[rev-vdW-DF2] bare (110) surface of RuAl, ordered monolayer of the phosphonic acid C11H25O3P (R-PO(OH)2 → RPO3H* + ½ H2, R = undecyl), molecular coverage 3.19 nm⁻², 2 per periodic cell (remark: this kind of calculation missed its lab check; r2SCAN+rVV10's magnetism here may be an artefact; such tilts were far too large): mean tilt of the tails from the surface normal = 57 degrees
[rev-vdW-DF2] bare Au(111) surface, ordered monolayer of the phosphonic acid C12H11O3P (R-PO(OH)2 → RPO3H* + ½ H2, R = biphenyl-4-yl), molecular coverage 3.92 nm⁻², 2 per periodic cell (remark: this kind of calculation missed its lab check; such tilts were far too large; without the herringbone reconstruction): mean tilt of the tails from the surface normal = 33 degrees